Calculated properties

PBEsol+D3(BJ) gives the (111) Sr surface (space group Im-3m, no. 229) (8.1-Å-thick slab) an electronic DOS in a window of about ±0.2 eV centered on the Fermi energy of 1.679 states/eV per atom.
r²SCAN predicts that the (110) BiSnInMg surface (space group P4mm, no. 99) (12.2-Å-thick slab) has an electronic DOS in a window of about ±0.2 eV centered on the Fermi energy of 0.438 states/eV per atom.
PBEsol gives the (100) In$_{5}$Sr surface (space group Cmmm, no. 65) (7.0-Å-thick slab) (remark: doubtful) an electronic DOS in a window of about ±0.2 eV centered on the Fermi energy of 0.481 states/eV per atom.
PBEsol predicts that the (001) GaZn$_{8}$Ag$_{2}$ surface (space group C2/m, no. 12) (6.3-Å-thick slab) (remark: doubtful) has an electronic DOS in a window of about ±0.2 eV centered on the Fermi energy of 0.262 states/eV per atom.
PBEsol predicts that the (10-10) Al$_{3}$PdIr$_{2}$Zr$_{3}$ surface (space group P-62m, no. 189) (18.5-Å-thick slab) has an electronic DOS in a window of about ±0.2 eV centered on the Fermi energy of 0.616 states/eV per atom.
HSE06 gives a (101) slab of CoNb$_{2}$ (ca. 10 Å thick) an electronic DOS in a window of about ±0.2 eV centered on the Fermi energy of 0.744 states/eV per atom.
SG4 predicts that the (001) Zn$_{4}$Ag$_{4}$Ba surface (space group I4/m, no. 87) (9.1-Å-thick slab) (remark: doubtful) has an electronic DOS in a window of about ±0.2 eV centered on the Fermi energy of 0.420 states/eV per atom.
optB88-vdW predicts that the (100) InPd$_{7}$Sb$_{2}$ surface (space group I4/mmm, no. 139) (8.0-Å-thick slab) has an electronic DOS in a window of about ±0.2 eV centered on the Fermi energy of 0.465 states/eV per atom.
rVV10 predicts that a freestanding sheet of TaZr$_{3}$Te$_{8}$ (space group R-3m, no. 166) (number of layers: 2) (remark: doubtful) has an electronic DOS in a window of about ±0.2 eV centered on the Fermi energy of 0.412 states/eV per atom.
r²SCAN predicts that the (100) AuPd$_{4}$Sc surface (space group Cmmm, no. 65) (4.0-Å-thick slab) has an electronic DOS in a window of about ±0.2 eV centered on the Fermi energy of 0.415 states/eV per atom.
PBEsol gives the (110) surface of RhNiCuGa (space group F-43m) (8.2 Å film) (remark: doubtful) an electronic DOS in a window of about ±0.2 eV centered on the Fermi energy of 0.774 states/eV per atom.
PBEsol gives the (100) Zn$_{2}$PdCaGe surface (space group Imm2, no. 44) (8.3-Å-thick slab) (remark: doubtful) an electronic DOS in a window of about ±0.2 eV centered on the Fermi energy of 0.402 states/eV per atom.
MVS gives the (110) surface of Zr2AuZn (space group P4/mmm) (4.4 Å film) an electronic DOS in a window of about ±0.2 eV centered on the Fermi energy of 1.637 states/eV per atom.
r²SCAN predicts that Sn$_{7}$Y$_{3}$ (space group Cmmm, no. 65) has an electronic DOS in a window of about ±0.2 eV centered on the Fermi energy of 0.370 states/eV per atom.
PBEsol gives the (11-20) surface of NiSiP2 (space group P3m1) (6.9 Å film) an electronic DOS in a window of about ±0.2 eV centered on the Fermi energy of 0.556 states/eV per atom.
PBEsol gives a (110) slab of Pt$_{4}$Co$_{5}$ (t$_{film}$ ≈ 11 Å, surface ∥ parent {100}_cubic) an electronic DOS in a window of about ±0.2 eV centered on the Fermi energy of 1.161 states/eV per atom, a spin polarization ratio near the Fermi energy of -59.77 % and a maximum atom-resolved spin moment of 1.942 μB.
PBEsol predicts that the (110) surface of MgW4Ir5 (space group P4/mmm) (5.9 Å film) (remark: doubtful) has an electronic DOS in a window of about ±0.2 eV centered on the Fermi energy of 0.831 states/eV per atom.
v2-sregTM predicts that Rb2PdPtO4 (space group Amm2) has an electronic DOS in a window of about ±0.2 eV centered on the Fermi energy of 0.741 states/eV per atom.
HSE06 predicts that the (11-20) InHf$_{4}$C$_{2}$Sb surface (space group P-6m2, no. 187) (8.3-Å-thick slab) (remark: doubtful) has an electronic DOS in a window of about ±0.2 eV centered on the Fermi energy of 0.389 states/eV per atom.
HSE06 gives a (010) slab of RhIrW (approximately 9 Å thick, indexed in the ordered unit cell, with Ru on the outermost Ir sites) an electronic DOS in a window of about ±0.2 eV centered on the Fermi energy of 0.830 states/eV per atom.
r2SCAN+SOC predicts that the (010) La$_{6}$SbTe$_{3}$S$_{2}$ surface (space group C2/m, no. 12) (19.6-Å-thick slab) has an electronic DOS in a window of about ±0.2 eV centered on the Fermi energy of 0.567 states/eV per atom.
PBEsol predicts that the (10-11) Zn$_{3}$Ni$_{2}$Ti$_{2}$ surface (space group R-3m, no. 166) (10.7-Å-thick slab) has an electronic DOS in a window of about ±0.2 eV centered on the Fermi energy of 0.637 states/eV per atom.
PBEsol gives the (110) AlNiPtMg surface (space group F-43m, no. 216) (12.8-Å-thick slab) an electronic DOS in a window of about ±0.2 eV centered on the Fermi energy of 0.512 states/eV per atom.
PBEsol gives the (001) GaTi$_{4}$S$_{8}$ surface (space group F-43m, no. 216) (4.9-Å-thick slab) an electronic DOS in a window of about ±0.2 eV centered on the Fermi energy of 0.801 states/eV per atom.
MS-B86bl gives PdCo$_{2}$Ti$_{2}$ (space group P4/mbm, no. 127) an electronic DOS in a window of about ±0.2 eV centered on the Fermi energy of 0.934 states/eV per atom.
PBEsol predicts that the (010) TaZrCrC$_{3}$ surface (space group Imm2, no. 44) (4.5-Å-thick slab) has an electronic DOS in a window of about ±0.2 eV centered on the Fermi energy of 0.553 states/eV per atom, a spin polarization ratio near the Fermi energy of 21.21 % and a maximum atom-resolved spin moment of 0.578 μB.
HSE06 gives AlAuNb$_{4}$C$_{2}$ (space group P-6m2, no. 187) an electronic DOS in a window of about ±0.2 eV centered on the Fermi energy of 0.312 states/eV per atom.
HSE06 predicts that a (001) slab of NiSi (ca. 8 Å thick) has an electronic DOS in a window of about ±0.2 eV centered on the Fermi energy of 0.269 states/eV per atom.
HSE06 predicts that Br6Cs2Ta (space group Fm-3m, No. 225) (remark: doubtful: the cells may be in different spin or electronic states, so their differences needn't come from the stated change) has an electronic DOS in a window of about ±0.2 eV centered on the Fermi energy of 1.064 states/eV per atom.
PBEsol predicts that LaTeSe2O (100) (space group #129) (thickness t = 4.1 Å) has an electronic DOS in a window of about ±0.2 eV centered on the Fermi energy of 0.445 states/eV per atom.
mBEEF gives the (11-20) GeSi$_{5}$C$_{2}$ surface (space group P3m1, no. 156) (5.0-Å-thick slab) an electronic DOS in a window of about ±0.2 eV centered on the Fermi energy of 0.485 states/eV per atom.
r²SCAN predicts that a (100) slab of Al$_{2}$InZn$_{2}$ (roughly 10 angstroms thick, using the ordered phase's crystallographic axes) (remark: doubtful) has an electronic DOS in a window of about ±0.2 eV centered on the Fermi energy of 0.373 states/eV per atom.